{"compound": "CaMgAl3", "space_group": "I-4m2", "method": "DFT (r2SCAN)", "colour CIELAB (L*)": 82, "colour CIELAB (a*)": 4, "colour CIELAB (b*)": -4, "colour CIELAB (C*)": 6}
{"compound": "Na₂ZnGeO₄", "space_group": "Pc", "method": "DFT (r2SCAN)", "electrons per atom (filled shells, O 2p)": 5.2, "band centre from the valence band top (filled shells, O 2p) [eV]": -1.82}
{"compound": "K₂NpSnCl₈", "space_group": "P2/m", "method": "r2SCAN+U", "band centre from the valence band top (filled shells, Sn 5s) [eV]": -4.57, "electrons per atom (filled shells, Sn 5p)": 1.2, "electrons per atom (filled shells, Cl 3p)": 5.5, "band centre from the valence band top (filled shells, Cl 3p) [eV]": -2.52}
{"compound": "ScZr₂Ru₄Ga", "space_group": "R3̄m", "method": "DFT (r2SCAN)", "permittivity at 633 nm (ε1)": 10, "permittivity at 633 nm (ε2)": 14}